First-principles data

1. Ge, Si–N complex (Si_Ge–N_Ge), at the measured lattice, charge +1, C3v symmetry, local vibrational mode: the 4th highest of 4, shared by the defect's N and Si: DFT (r2SCAN) harmonic wavenumber 309 cm-1, harmonic wavenumber (³⁰Si in place of ²⁸Si at the defect's Si) 304 cm-1, harmonic wavenumber (¹⁵N in place of ¹⁴N at the defect's N) 308 cm-1
2. 4H-SiC (space group P63mc), vanadium (V, which isn't a vacancy) on Si's site next to interstitial H, 4H polytype, charge 0, Cs symmetry, local vibrational mode: the 2nd highest of 3, a bend or wag of H across its bond to C: DFT (r2SCAN) harmonic wavenumber 1324 cm-1, harmonic wavenumber (D in place of the defect's H) 1003 cm-1, harmonic wavenumber (¹³C in place of ¹²C at a C 1.11 Å from the defect's H) 1320 cm-1
3. (2×1) reconstruction of clean Si(001), band of the wag of SiH2 bonded to two Si (one mode per cell) at the reacting site after the step SiH2(g) → SiH2* (at the two atoms of one dimer (bare Si and bare Si)), supercell cross-section 2.4 nm²: DFT (PBEsol) (remark: the product may have lower forms) harmonic wavenumber 528 cm-1
4. (101̄0) surface of AlN with one NH₂ group bonded to each outermost aluminum and one hydrogen atom to each outermost nitrogen, band of the Al-N stretch of NH2 bonded to Al (mixed with the motion of the slab's own bonds; 2 modes per cell) at the reacting site before the step N-H* + Hf(NEtMe)4 → N-Hf(NEtMe)3* + HNEtMe, supercell cross-section 0.9 nm²: DFT (PBEsol) harmonic wavenumber (intensity-weighted mean) 693 cm-1
5. gaseous NCl3⁺, doublet, cation of: nitrogen trichloride: ωB97X-D3(BJ) harmonic wavenumber (mode 1 of 6 in ascending order) 197 cm-1, harmonic wavenumber (mode 2 of 6 in ascending order) 295 cm-1, harmonic wavenumber (mode 3 of 6 in ascending order) 295 cm-1, harmonic wavenumber (mode 4 of 6 in ascending order) 527 cm-1, harmonic wavenumber (mode 5 of 6 in ascending order) 936 cm-1, harmonic wavenumber (mode 6 of 6 in ascending order) 936 cm-1
6. amorphous SiO₂ with a surface OH density of 4.1 nm⁻², band of the C-C stretch of CH3 bonded to C (mixed with the wag of CH2 bonded to C and Si; one mode per cell) at the reacting site after the step O-H* + Si(nPr)Cl3 → O-Si(nPr)Cl2* + HCl, supercell cross-section 1.5 nm²: r²SCAN+rVV10 (remark: such values missed their lab check in r2SCAN+rVV10; one small patch, and a learned potential made the glass; the product may have lower forms) harmonic wavenumber 1044 cm-1, harmonic wavenumber with D in place of H 862 cm-1
7. alpha-Al2O3 (space group R-3c), Ca on Al's site next to interstitial H, charge +2, C1 symmetry, local vibrational mode: the 2nd highest of 2, a bend or wag of H across its bond to O: DFT (r2SCAN) harmonic wavenumber 1244 cm-1, harmonic wavenumber (D in place of the defect's H) 918 cm-1
8. gaseous SeCl3⁻, singlet, anion of: selenium trichloride: ωB97X-D3(BJ) harmonic wavenumber (mode 1 of 6 in ascending order) 107 cm-1, harmonic wavenumber (mode 2 of 6 in ascending order) 132 cm-1, harmonic wavenumber (mode 3 of 6 in ascending order) 162 cm-1, harmonic wavenumber (mode 4 of 6 in ascending order) 214 cm-1, harmonic wavenumber (mode 5 of 6 in ascending order) 262 cm-1, harmonic wavenumber (mode 6 of 6 in ascending order) 418 cm-1
9. clean GaN(10-10), gain peak (mostly the N-H stretch of NH bonded to three Ga) in the infrared difference spectrum (after less before, reacting groups only, field normal to the surface, 20 cm-1 line width) of the step H2O(g) → OH* + H* (at two bonded surface atoms (bare Ga and bare N)), supercell cross-section 1.3 nm²: r²SCAN+rVV10 (remark: the product may have lower forms) harmonic wavenumber 3418 cm-1
10. clean Ru(0001), band of the C-C stretch of CH bonded to two C and Ru (mixed with the bend of CH bonded to two C and Ru; the highest in wavenumber of 4 such; 2 modes per cell) at the reacting site after the step aniline → NHPh* + H* (aniline dissociates at a bond to H), supercell cross-section 1.0 nm²: r²SCAN+rVV10 (remark: such values missed their lab check in r2SCAN+rVV10; the product may have lower forms) harmonic wavenumber (intensity-weighted mean) 1461 cm-1, harmonic wavenumber with D in place of H 1414 cm-1
11. BN (space group F-43m), interstitial H, charge -1, C3v symmetry, local vibrational mode: the 2nd highest of 2, a bend or wag of H across its bond to B, 2-fold degenerate: RPBE at r²SCAN's lattice harmonic wavenumber 1895 cm-1
12. gaseous CoO2⁻, quintet, anion of: cobalt dioxide: ωB97X-D3(BJ) harmonic wavenumber (mode 1 of 4 in ascending order) 116 cm-1, harmonic wavenumber (mode 2 of 4 in ascending order) 117 cm-1, harmonic wavenumber (mode 3 of 4 in ascending order) 804 cm-1, harmonic wavenumber (mode 4 of 4 in ascending order) 884 cm-1